First-principles data

crystal; space group; case; functional; remark; result
oxygen-deficient Y-doped rutile TiO2 (2 Ti-site Y and 1 O vacancy in 8 f.u.); -; lowest arrangement found, (110) film at 0% biaxial strain, space group Imm2; GGA-PBEsol; "not checked against measurements; for one orientation of the dopants"; "lowest zone-center optical phonon frequency of the 23-atom cell without LO-TO splitting 48 cm-1; max. optical phonon freq. at Γ (23-atom cell, no NAC) 809 cm-1"
the reaction Ru(acac)3* → Ru(acac)2* + acac* on Ru(0001); -; acac: acetylacetonate; rev-vdW-DF2; "this method puts whole depositions too far uphill; an adsorbed state has a lower form, perhaps behind a barrier"; reaction energy for separately adsorbed reactants and products -1.91 eV
amorphous TiO2 with 4.1 OH per nm²; -; reaction SiMe2(NMe2)2 → SiMe2(NMe2)* + NMe2* (SiMe2(NMe2)2 = bis(dimethylamino)dimethylsilane), 1.46 nm² cell; ωB97M-V//r2SCAN+rVV10; "r2SCAN+rVV10 missed its lab check on barriers; a lower path may exist; one patch of a glass that a learned potential made"; "activation energy Ea referenced to the adsorbed state 1.00 eV; transition-state energy referenced to the reactants at infinite separation -0.38 eV"
CCCCC adsorbed on Al-terminated RuAl(100); -; -; RPBE//rev-vdW-DF2; the same calculation in rev-vdW-DF2 missed its lab check; formation energy ΔEf with respect to gaseous CH4 and H2 10.39 eV
gas-phase ligand exchange Ru(C2H5)Cp(CO)2 + BH3 → RuHCp(CO)2 + BH2CH2CH3; -; -; ωB97M-V//ωB97X-D3(BJ); -; "Eckart tunneling correction factor for the highest transition state at 100 °C 1; Eckart tunneling correction factor for the highest transition state at 200 °C 1; Eckart tunneling correction factor for the highest transition state at 300 °C 1; Eckart tunneling correction factor for the highest transition state at 400 °C 1"
V_O defect in the interface region of a-SiO2 on a-InGaZnO4; -; 0.1 Å into the amorphous SiO2 from interface 2, at a site bonded to 2 In + 1 Si; HISS; "one site in one model; shallow levels aren't counted; a nearby site is lower; a lower state of another sort isn't counted"; "thermodynamically stable charge state with EF at the valence band maximum of amorphous InGaZnO4 2 e; stable charge state at the CBM of amorphous InGaZnO4 0.00 e"
bare (110) surface of rutile SnO2; -; ligand transfer O* + SF4 → O-SF3* + F*, which hands F to a top Sn atom (originally bonded to 5 O), 1.29 nm² cell; HSE06-D3(BJ)//r2SCAN+rVV10; "not checked against measurements; sensitive to the slab's thickness"; reaction energy relative to the separated reactants -1.98 eV
aniline adsorbed on hydroxylated monoclinic HfO2(-111), with 2.3 terminal OH and 2.3 bridging OH per nm²; -; coverage 0.76 per nm², intact; RPA@PBEsol//r2SCAN+rVV10; not checked against measurements; adsorption energy, negative when adsorption is favourable -1.59 eV
clean α-MoO3(010); -; ligand transfer O* + TiF4 → O-TiF3* + F*, which hands F to a top Mo atom (originally bonded to 6 O), 1.29 nm² cell; HSE06-D3(BJ)//r2SCAN+rVV10; "not checked against measurements; the slab may be too thin"; "binding energy of the reactant on the surface before reaction (negative if bound) -0.41 eV; reaction energy relative to the separated reactants 0.58 eV"
fourth transition state in the aqueous cleavage of the Si-Si bond of SiH2(OH)-Si(OH)3 (a cluster model of silicon) by HF2⁻; -; "3 further explicit waters, etchant at 1 mol/L, associative path; at this point: H transfer"; ωB97M-V/SMD//B3LYP-D4; -; "IAO charge on the central Si atom 1.46 e; q_IAO(leaving Si) 0.82 e"
wurtzite AlN; #186; substitutional P impurity at the Al site, charge -1, spin 1/2, about Cs symmetry, nucleus: N with 4 Al at 1.88 to 1.91 Å, 3.29 Å from the atom with the most spin, mean of 2 alike; r2SCAN on HSE06 geometries; this charge is never the stable one; "¹⁴N nuclear quadrupole coupling constant -0.15 MHz; spin density integrated over the atom's Voronoi cell 0.017 electrons"
tantalum phosphide (TaP); #109; isolated 1.16 nm thick (100) slab, 7 atomic layers; r²SCAN; "this method missed its lab check on elements' work functions; magnetic here, unlike the bulk, perhaps spuriously"; workfunction ϕ 4.78 eV
low-density a-InGaZnO4 (ρ = 4.75 g/cm³); -; "O atom (bonded to 2 In and 1 Ga; 3.82 Å from the defect) at interstitial H (charge +1; as a hydroxyl; nearest metals In at 2.5 Å, In at 2.5 Å, Zn at 2.6 Å, In at 2.7 Å and In at 2.7 Å)"; r²SCAN; "not checked against measurements; a learned potential made the glass; without the cell's charged background, about 0.2 eV higher per unit of positive charge; with the core hole its sign may differ"; "initial-state O 1s core-level shift (CLS) from the mean O binding energy in the defect-free film 0.11 eV; O 1s BE shift (initial state only, same atom, defective minus pristine) 0.22 eV"
zinc-blende CdS; F-43m; interstitial Na, with the pure elements as reservoirs; rev-vdW-DF2 with HSE06 band edges; "a lower state may be missing; not checked against measurements"; "energy of defect formation with the Fermi level at the gap centre -0.95 eV; ground-state defect charge for EF − EV = Eg/2 1 e"
gas-phase EI fragmentation pathway GeCl2(NH2)2 + e⁻ → [GeCl2(NH2)]⁺ + NH2 + 2e⁻; -; -; r2SCAN-D4//ωB97X-D3(BJ); not checked against measurements; thermodynamic threshold energy at 0 K 11.14 eV
Te-I; -; Cr interstitial defect; HSE; "an unsure finite-size correction; a lower state may be missing; spin-orbit coupling matters here, and is left out; less sure for a partly filled d or f shell; this method missed its lab check"; "ε(+1/0) − Ev 0.59 eV; Ec − ε(+1/0) 0.13 eV"
free-standing (110) slab of tetragonal (P42/nmc) Hf0.5Zr0.5O2 with 6 cation layers; -; indexed on a 3.6 × 3.6 × 5.2 Å cell, Hf and Zr in alternate planes, with 1 HCl taken up on each face per 26 Å² cell; r2SCAN+rVV10; "not checked against measurements; it may have no barrier to the lower form; only metastable"; "cation Bader charge averaged over cation layer 1 on both sides (layer 1 = outermost) 2.61 e; cation Bader charge averaged over cation layer 2 on both sides (layer 1 = outermost) 2.66 e; cation Bader charge averaged over cation layer 3 on both sides (layer 1 = outermost) 2.68 e"
an isolated pair of neutral Na and Xe atoms; -; lowest electronic state found, relative to the separate atoms; scalar-relativistic LDA; not checked against measurements; "potential energy of interaction with the atoms 2 Å apart 3.647 eV; potential energy of interaction with the atoms 2.2 Å apart 1.820 eV; potential energy of interaction with the atoms 2.4 Å apart 0.895 eV; potential energy of interaction with the atoms 2.6 Å apart 0.432 eV; potential energy of interaction with the atoms 2.8 Å apart 0.198 eV; potential energy of interaction with the atoms 3 Å apart 0.078 eV"
gas-phase oxygen transfer Rh(acac) + N2O → RhO(acac) + N2; -; acac: acetylacetonate; ωB97X-D3(BJ); -; "new Rh–O bond length in the first product 1.69 Å; BO_Mayer(Rh–O) of the new bond in product 1 1.81; Hirshfeld charge of Rh in the first product 0.52 e"
diamond cubic Si; #227; substitutional Pb, neutral, 1e20 defects/cm³; r2SCAN + T-matrix and Boltzmann transport; this method missed its lab check; "thermal conductivity (lattice part, 200 K) 76.4 W/m-K; thermal conductivity (lattice part, 400 K) 49.1 W/m-K; thermal conductivity (lattice part, 600 K) 36.6 W/m-K"
layered hexagonal phase of ZnO with a magnesium cation fraction of 66.7%, constrained to stay flat; -; clamped to the wurtzite phase's (0001) plane at -1% biaxial strain, one quasi-random Mg32Zn16O48 cell; r2SCAN+rVV10; not checked against measurements; energy difference from the wurtzite film, E − E_film(wurtzite) 198.8 meV per formula unit
elementary step CH3C(CH)O* + O* → CH3C(C)O* + OH* on Co(0001); -; -; harmonic transition-state theory on optB88-vdW//rev-vdW-DF2; the same calculation in rev-vdW-DF2 missed its lab check on barriers; "200 °C forward rate constant per site at unit coverages, log10(k/s⁻¹) 0.2; 300 °C forward rate constant per site at unit coverages, log10(k/s⁻¹) 2.4; 400 °C forward rate constant per site at unit coverages, log10(k/s⁻¹) 4.1; common logarithm of the rate constant of the back reaction in s⁻¹ per site, at 300 °C and unit coverages 5.6"
a-In-Zn-O (cation ratio In:Zn = 2:1); -; "In atom (bonded to 6 O; 3.62 Å from the defect) at an O vacancy holding one H (charge +1; as H on metal; the missing O was bonded to 4 In; nearest metals In at 2.1 Å, In at 2.2 Å, In at 2.6 Å, In at 3.0 Å and In at 3.5 Å)"; LAK on r2SCAN geometries; "such values missed their lab check, which had only other elements; a learned potential made the glass; the sign means little, as η is near 1"; ¹¹⁵In NQCC (C_Q) -55 MHz
MoF6 on beta-Si3N4 (0001) having 6.0 OH/nm² plus 6.0 NH/nm²; -; coverage 0.67 per nm², intact; HSE06-D3//r2SCAN+rVV10; "not checked against measurements; the surface is metastable, as it has a lower form; a bond of the surface opens"; adsorption energy, negative when adsorption is favourable -0.47 eV